DFT-PBEsol gives URuSb (P-62m) a cell length a of 7.271 Å and a unit cell dimension c of 3.933 Å.